With r2SCAN ΔSCF on r2SCAN+rVV10 geometries, we obtain for an N atom (bonded to 2 H, and to 2 Mo of the surface) of intact adsorbed NH2 on 0.5 ML O(3-fold hollow)/Mo(110)-(2×1) (coverage 0.89 per nm²) (remark: not checked against measurements) a core-level N 1s binding-energy shift (relative to N bonded to 3 H in gaseous NH3, after adding the adsorbate-free surface's work function) of -2.41 eV, an initial-state part of the N 1s shift (relative to N bonded to 3 H in gaseous NH3, after adding the adsorbate-free surface's work function) of 1.98 eV and a final-state (screening) part of the N 1s shift (relative to N bonded to 3 H in gaseous NH3, after adding the adsorbate-free surface's work function) of -4.39 eV.

Calculations on the reaction N-[C4H8O]* + RuCp2 → N-Ru(C5H5)* + [C4H8O]C5H5* (RuCp2 = bis(cyclopentadienyl)ruthenium) at a full inhibitor layer of butanal (bound by butanal → C4H8O*; 0.9 per nm²) on amorphous Si3N4 with 4.3 NH2 and 4.3 NH per nm² (1.16 nm² cell) with r2SCAN+rVV10 (remark: not checked against measurements; its edge-sharing tetrahedra may be unusually reactive; one patch of a glass that a learned potential made; the slab has a lower form) yield a reaction energy (from the separated reactants to the adsorbed products) of 1.74 eV.

Calculations on Al(iPr-amd)Cl adsorbed on Al-terminated θ-CuAl2(001) (iPr-amd: N,N'-diisopropylacetamidinate) with rev-vdW-DF2 yield a longest C-N bond length within the adsorbate of 1.57 Å and a Al-Cl bond length within the adsorbate of 2.17 Å.

Calculations on the post-reaction complex of the ligand exchange InCl₃ + AlH₃ → InHCl₂ + AlH₂Cl in the gas phase (singlet) with ωB97X-D3(BJ) yield an entropy at 298 K and 1 bar relative to the separated reactants of -134.3 J/(mol K), a In-Al distance (additional bond between the two reactants) of 2.95 Å, a In-Al Mayer bond order (additional bond between the two reactants) of 0.20, a In-H distance (additional bond between the two reactants) of 1.87 Å, a In-H Mayer bond order (additional bond between the two reactants) of 0.45 and a Cl-Al distance (additional bond between the two reactants) of 2.24 Å.